Simulation summary

Calculations on a 2D slab of Sb4SSeTe4 (C2/m, No. 12) (2 layers thick) with r²SCAN+D3(BJ) yield a computed direct band gap of 0.590 eV.
With DFT-LDA, we obtain for a neutral missing W atom in SnWO4 (I41md, No. 109) (24 atoms per supercell) a density of states within about 0.4 eV of the Fermi energy of 0.205 states/eV per atom.